First-principles data

Fe₄RuIr₃ (space group I4/mmm), Ir-193 Mossbauer data
functional: r2SCAN
mean isomer shift against Ir metal: 0.30 mm/s

La₂AuO₄ (space group I4/mmm)
functional: r2SCAN
daylight through a 10 nm film: 97 %
width of hyperbolic range: 1.64 eV
mean interband ε2 from 800 to 2500 nm: 0.00